When LuPdGe (Imm2) (structure optimized with r2SCAN, axes chosen so that b > c > a) is calculated with DFT (PBEsol), the ballistic conductance per area (across the (111) plane) is 0.363 ×10¹⁵ S/m².

When LuCu₂ (Imma) is calculated with TASK (remark: not checked against measurements), the ballistic conductance per area (across the (111) plane) is 0.745 ×10¹⁵ S/m² and the ballistic conductance per area (mean over all planes) is 0.671 ×10¹⁵ S/m².